Computed values

* polar Pca2_1 Hf0.5Zr0.5O2(001) slab between the O faces of two RuO2(100) electrodes shorted together, 10 cation planes thick, ordered alloy, rutile RuO2 strained to fit the film, abrupt single-domain model, polarization counted from cubic fluorite, at the interface that the polarization points away from: r2SCAN+rVV10 (remark: not checked against measurements; the film reconstructed here) areal density of contacts from the film's Hf to the electrode's Ru 6.3 per nm², shortest length of contacts from the film's Hf to the electrode's Ru 3.06 Å, mean length of contacts from the film's Hf to the electrode's Ru 3.21 Å